DFT results

Task: estimate the r2SCAN result for UOS (#129).
Answer: formation energy -2.83 eV per atom

Task: estimate the r2SCAN+rVV10 result for KGeF3 (R-3m).
Answer: formation energy -2.62 eV per atom

Q: What does r2SCAN+rVV10 give for SmBi₂O₄Cl (#123)?
A: The formation energy is -2.27 eV per atom.

Task: estimate the r2SCAN result for Mg2NiGa (F-43m).
Answer: formation energy -0.12 eV per atom

Q: What does r2SCAN+rVV10 give for CaLu₂Te₄ (#12)?
A: The formation energy is -1.66 eV per atom.

Task: estimate the r2SCAN+U+rVV10 result for V2O2(SO4)3 (C2).
Answer: formation energy -1.68 eV per atom

Task: estimate the r2SCAN+rVV10 result for TiTcS₂Br₂ (#44).
Answer: formation energy -1.16 eV per atom

Task: estimate the r2SCAN result for Cs₂PdCl₅ (#123).
Answer: formation energy -1.55 eV per atom

Task: estimate the PBE result for PbI₂ (#186).
Answer: formation energy -0.67 eV per atom
Experimentally, PbI2 (trigonal, P-3m1) has a formation enthalpy of -178 kJ/mol.

Task: estimate the r2SCAN+rVV10 result for K3SnSb3 (Cm).
Answer: formation energy -0.49 eV per atom

Q: What does r2SCAN+rVV10 give for K₂BeZnAs₂ (#59)?
A: The formation energy is -0.56 eV per atom.

Task: estimate the HSEsol result for CsLiMgTe₂ (#119).
Answer: formation energy -1.22 eV per atom

Q: What does r2SCAN give for defect pyrochlore RbFe₂F₆?
A: The formation energy is -2.71 eV per atom.

Task: estimate the r2SCAN result for Mn₄FeH₃ (#12).
Answer: formation energy 0.04 eV per atom

Task: estimate the r2SCAN result for cubic perovskite RbPbF₃ (#221).
Answer: formation energy -2.64 eV per atom

Task: estimate the r2SCAN+U+rVV10 result for SrMnCl4 (I41/a).
Answer: formation energy -2.22 eV per atom